First-principles data

| Crystal | Symmetry | Theory | Result |
|---|---|---|---|
| Nb3SnH2 | No. 40 | r²SCAN | plasma frequency 4.05 eV; rms Fermi velocity 5.12 ×10⁵ m/s; resistivity times mean free path 15.6 ×10⁻¹⁶ Ω m²; lowest plasma frequency 4.04 eV; highest plasma frequency 4.06 eV; resistivity times mean free path along best axis 15.4 ×10⁻¹⁶ Ω m² |
| CsGd2Ag3Te5 | Cmcm | r2SCAN+rVV10 | bulk modulus 38 GPa |
| Sc5Co4Rh | No. 123 | r²SCAN | magnetic moment 0.00 μB/atom |
| BaAg2SiTe3Se | No. 1 | r2SCAN+SOC | valence spin splitting 23 meV; valence spin splitting coefficient α 0.51 eV Å; conduction spin splitting 19 meV; conduction spin splitting coefficient α 0.49 eV Å |